First-principles data

Calculations on the Si-N bond-breaking reaction in wet etching of silicon nitride by aqueous HF plus H3O⁺ (cluster model Si(NH2)(OH)2-NHSiH3) (1 M pre-complexed etchant, +3 explicit H2O, associative route) with LC-ωPBE-D3(BJ)/SMD//B3LYP-D4 (remark: this method missed its lab check) yield a Gibbs free energy of the reactant complex relative to the separated reactants at 25 °C of -18.6 kJ/mol, an activation free energy from the separated reactants to the first transition state (Si–F bond formation) at 25 °C of -6.2 kJ/mol, a Gibbs free energy at 25 °C of adduct intermediate Int1 referenced to the infinitely separated reactants of -53.3 kJ/mol, a Gibbs free energy change from the isolated reactants to the second transition state (hydrogen transfer) at 25 °C of -50.0 kJ/mol, a Gibbs energy ΔG of the 2nd intermediate (addition complex) relative to the infinitely separated reactants at 25 °C of -74.5 kJ/mol and a G_rel of the product complex (25 °C, reference: infinitely separated reactants) of -111.1 kJ/mol.
With r2SCAN, we obtain for interstitial H paired with W substituting for Cu in copper in No. 225 (supercell of 108 sites, pair distance 4.04 Å, 1 shared host neighbour, H with 6 neighbouring Cu) a nearest H–Cu separation of 1.81 Å.
With ωB97M-V with measured sublimation enthalpies and rev-vdW-DF2's formation energy of the solid, we obtain for the reaction Co(EtCp)2(g) + 2/3 Si3H8(g) → CoSi2(s) + 2 cyclo[C(CHCH3)CHCHCHCH](g) + 11/3 H2(g) (remark: this method missed its lab check) a reaction enthalpy ΔH at T = 298 K of -0.31 eV.
With HSE06, we obtain for a single oxygen atom adsorbed on a suspended MoSi2N4 monolayer a q at EF = E_VBM + Eg/2 of -1 e, a maximum stable defect charge q_max of 0.00 e and a stable charge state, min. of -2 e.
Calculations on wurtzite GaN with 8.33% Lu on the cation sublattice ((0001) film, +3% biaxial strain, one Ga44Lu4N48 SQS) with PBEsol (remark: not checked against measurements) yield a kt² of 7.1 %.
With transition-state theory on r2SCAN+rVV10, we obtain for acetylacetone (enol) adsorbed on methylated amorphous SiO2 (a model of SiOCH), with 2.8 Si-CH3 and 1.4 OH per nm² (1.45 nm² cell) (remark: not checked against measurements; one patch of a glass that a learned potential made; the slab may have a lower form) an Arrhenius parameter Ea of molecular desorption at 250 °C of 0.73 eV, a log10 of the desorption prefactor of the molecularly adsorbed species in s⁻¹ at 250 °C of 17.5, a log10(k_des/s⁻¹) for molecular desorption at 150 °C of 8.8, a log10(k_des/s⁻¹) for molecular desorption at 250 °C of 10.5, a log10(k_des/s⁻¹) for molecular desorption at 350 °C of 11.6 and a log10(k_des/s⁻¹) for molecular desorption at 450 °C of 12.4.
With transition-state theory on optB88-vdW//r2SCAN+rVV10, we obtain for the reaction [C2H5O]* + MoCl5 → Cl* + [C2H5O]MoCl4 at a full inhibitor layer of ethanol (bound by EtOH → C2H5O* + ½ H2; 6.7 per nm²), less one molecule per cell, on bare (100) face of TiN (10 Pa gas pressure, 1.78 nm² cell) (remark: not checked against measurements; no saddle was found; the products lie above the transition state; with estimated vibrations) a base-10 logarithm of the reactive sticking coefficient, 400 °C of 0.0.
Calculations on gaseous Zn(NHMe)2 (name: bis(methylamido)zinc) with ωB97X-D3(BJ) yield an energy of zero-point vibrations of 2.912 eV.
With r2SCAN, we obtain for ZnO (P63mc) with Sn on 2.78% of the Zn sites (1.2×10²¹ cm⁻³) (periodic array of neutral dopants, at the undoped r2SCAN lattice, no spin-orbit coupling) (remark: not checked against measurements; the conduction band edge is ill-defined) a ΔE of the lowest split CBM level (doped minus undoped) of -0.435 eV, a spectral weight of the lowest sublevel of the split CBM of 81 %, a change in energy on doping of the second-lowest level arising from the conduction band edge splitting of 1.196 eV and a spectral weight of the second-lowest level formed by splitting of the conduction band edge Ec of 18 %.
With DD-RSH-CAM, we obtain for Hf_Pb in PZT 50/50 in No. 160 (Wyckoff 3a site, 9-fold coordinated by O, mean neighbour distance 2.77 Å) (remark: a lower state may be missing) a zero-phonon line (ZPL) for hole capture at q = +1 of 3.06 eV, a reorganisation energy λ for hole capture by a centre of charge +1 of 1.19 eV, a mean phonon energy of the q → q + 1 hole-capture transition with q = +1 of 77 meV, a HR factor S, lower limit (h⁺ capture, charge state +1) of 15.4, a classical hole capture barrier (q = +1) of 0.74 eV and a luminescence band maximum for radiative capture of a hole by the defect with charge +1 of 1.87 eV.
With PBE0-D3(BJ)/SMD//B3LYP-D4, we obtain for the aqueous reaction HF + Si(OH)3(CH(SiH3)2) → SiF(OH)3 + SiH3(CH2SiH3) (undissociated molecules at 1 mol/L in pure water, no explicit solvent) (remark: checked against only a few measurements; the continuum hydrates HF too weakly) a free-energy change ΔG from reactants to products at 25 °C of -119.3 kJ/mol.
Calculations on the reaction Ni(PF3)3⁺(g) → Ni(PF3)2(g) + PF3⁺(g) with ωB97M-V//ωB97X-D3(BJ) (remark: not checked against measurements; the double hybrid and the other functionals disagree) yield a dissociation energy at 0 K of 5.09 eV.